Computed values

Mo3S4Te2 [P3m1]
functional: rev-vdW-DF2
ΔEf: -0.70 eV per atom